DFT results

With PET-MAD-S 1.6 (machine-learned potential), we obtain for selenium-site sulfur (site 2 of 2) in monoclinic As1 Bi1 Sc4 Se2 (No. 10) (1 out of 8) a substitution energy of -0.54 eV.

With DFT (PBEsol), we obtain for ruthenium-site iron in tetragonal intermetallic Ru2Ni3PtAl6 (No. 123) (1 out of 8) a N(E) within ~0.4 eV of E_F of 0.427 states/eV per atom.

Calculations on tetragonal intermetallic Y5PtZn4 (No. 123) with PET-OMat-S (machine-learned potential) yield a shear modulus (VRH average) of 34.00 GPa, a polycrystalline Young's modulus (Hill) of 86.66 GPa, a second-order elastic constant C11 of 103.5 GPa, a second-order elastic constant C12 of 47.70 GPa, a second-order elastic constant C13 of 44.34 GPa and a second-order elastic constant C33 of 97.21 GPa.

With HSE06 hybrid DFT, we obtain for a neutral aluminum interstitial in tetragonal intermetallic Y2Cu3Zn4Al (No. 115) (simulation box of 40 atoms) a N(E) within ~0.4 eV of E_F of 0.412 states/eV per atom.

Calculations on orthorhombic intermetallic SrCa3Au8Al4 (No. 44) with DFT (PBEsol) yield an atomic volume of 20.9 Å³ per atom.

Calculations on tetragonal Ni7GaAs2 (nickel gallium arsenide) (No. 139) with DFT (PBEsol) yield a N(E) within ~0.4 eV of E_F of 0.575 states/eV per atom.

Calculations on Au2N4TeSe (P1) with HSE06+D3(BJ) yield a formation energy of 0.06 eV per atom.

With SevenNet-l3i5+D3(BJ) (machine-learned potential), we obtain for chlorine-site oxygen (site 1 of 2) in trigonal Bi2 Cl2 S1 Te1 (No. 156) (1 out of 8) a substitution energy of 0.25 eV.

With HSE12s, we obtain for trigonal Cl1 F1 Hf1 O6 P2 (No. 156) a hole effective mass (harmonic mean over directions) of 2.830 m0.

Calculations on a neutral In vacancy in In4Ga3AlSe8 (P-42m) (32-atom cell) with HSE06 hybrid DFT (remark: doubtful: a reported test of magnetic order or of stability may not show what is said of it) yield a N(E) within ~0.4 eV of E_F of 0.196 states/eV per atom.

With HSE06 hybrid DFT, we obtain for the (100) surface plane of tetragonal SrGaAlS4 (strontium gallium aluminum sulfide) (No. 125) (slab thickness = 11.0 Å) a theoretical smallest valence-to-conduction band gap at the same k-point of 3.998 eV.

Calculations on Sc substituting for Hf in HfRuGa5 (P4/mmm) (1 in 4) with r2SCAN+SOC yield a substitution energy of -0.77 eV.

Calculations on a neutral titanium vacancy (8-fold site) in tetragonal Ti3Co5B2 (titanium cobalt boride) (No. 127) (40-atom simulation cell, with respect to the elemental phases) with DFT (PBEsol) (remark: doubtful) yield an E_f of 3.21 eV.

With r2SCAN meta-GGA, we obtain for a neutral selenium vacancy (site 2 of 3) in a sheet of Mo1 S1 Se3 W1 (simulation box of 36 atoms) (remark: doubtful) an EA of 4.58 eV.

With DFT (PBEsol), we obtain for the (001) surface plane of orthorhombic Zr2CrN3 (zirconium chromium nitride) (No. 71) (slab thickness = 9.3 Å) a specific surface energy of 2.80 J/m².

With rVV10, we obtain for selenium-site iodine in monoclinic Ge2 S3 Se1 (No. 8) (1 out of 6) (remark: doubtful: the moment doesn't fit the electron count, so bands are partly filled on this k-mesh) a total spin moment m_s of the cell of 0.763 μ_B and a maximum local spin moment of 0.092 μ_B.

Calculations on calcium-site lanthanum in orthorhombic CaMg2Ti2O7 (calcium magnesium titanium oxide) (No. 44) (1 out of 4) with DFT (PBEsol) (remark: doubtful: the moment doesn't fit the electron count, so bands are partly filled on this k-mesh) yield a total spin moment m_s of the cell of 0.841 μ_B and a maximum local spin moment of 0.078 μ_B.

With DFT (PBEsol), we obtain for trigonal intermetallic Ta2W9Mo (No. 164) a lowest q = 0 optical phonon frequency ν_opt (minus sign if imaginary) of 85.31 1/cm.

Calculations on a neutral rhodium interstitial in trigonal CsRhSe2 (cesium rhodium selenide) (No. 164) (simulation box of 36 atoms) with r2SCAN meta-GGA yield a total spin moment m_s of the cell of 1 μ_B and a maximum local spin moment of 0.473 μ_B.

Calculations on a free-standing 2D crystal of rhombohedral indium zinc sulfide (ZnIn2S4) (No. 160) (layer count 1) with rev-vdW-DF2 (remark: doubtful) yield a work function Φ of 4.55 eV.

Calculations on tetragonal Pd5Au2Te (palladium gold telluride) (No. 139) with TASK yield a N(E) within ~0.2 eV of E_F of 0.573 states/eV per atom.

Calculations on a neutral tin vacancy (site 2 of 3) in tetragonal Sn5Ge11 (tin germanide) (No. 115) (Sn-rich limit, 32-atom supercell) with DFT (PBEsol) yield an E_f of 2.21 eV.

Calculations on a neutral W-on-Mo antisite (site 2 of 2) in NbWMo2Se8 (Cm) (24-atom cell) with HSE06 hybrid DFT yield a N(E) within ~0.4 eV of E_F of 0.235 states/eV per atom.

With optB88-vdW, we obtain for the (110) surface plane of tetragonal C2 Hf1 N1 Ti2 (No. 107) (slab thickness = 6.6 Å) (remark: doubtful: it includes the strain energy of another functional's geometry) a specific surface energy of 1.71 J/m².

With HSE06 hybrid DFT, we obtain for the (110) surface plane of tetragonal intermetallic ZrPd2Ag (No. 123) (slab thickness = 4.8 Å) a theoretical electronic band gap of 0.00 eV.

With DFT-LDA, we obtain for trigonal Sc19NbGe12 (scandium niobium germanide) (No. 149) (remark: doubtful: the average over energy may be far from the value at the Fermi level itself, and can even change the other way) a N(E) within ~0.4 eV of E_F of 0.734 states/eV per atom.

Calculations on the (100) surface plane of tetragonal intermetallic SrMg2InSn (No. 107) (slab thickness = 11.7 Å) with HISS yield a N(E) within ~0.2 eV of E_F of 0.232 states/eV per atom.

Calculations on a sheet of HfSn3S5Se3 (Pm) (1 layer) with r2SCAN+D3(BJ) yield an EA of 5.70 eV.

With r2SCAN meta-GGA, we obtain for Au substituting for Ni in BaH2Ni3V2O10 (R-3m) (1 in 6) (remark: not the ground state) a theoretical max. energy gap near E_F of 0.445 eV and a theoretical HOMO-LUMO gap of 0.445 eV.

Calculations on zinc-site aluminum (6-fold site) in hexagonal intermetallic CaZn2 (No. 194) (1 out of 24) with r2SCAN meta-GGA yield a cell parameter a of 5.558 Å, a c of 8.769 Å, an average distance from the dopant site to its 6 nearest neighbors of 2.729 Å and an atomic volume change ΔΩ/Ω_0 of 0.347 %.

With DFT-LDA, we obtain for thallium-site lead in orthorhombic Tl2AlF5 (thallium aluminum fluoride) (No. 63) (1 out of 8) a theoretical max. energy gap near E_F of 2.871 eV and a theoretical HOMO-LUMO gap of 0.348 eV.

Calculations on a free-standing 2D crystal of tetragonal H4 I1 N1 (No. 129) (2L) with r2SCAN+SOC yield a theoretical electronic band gap of 4.39 eV.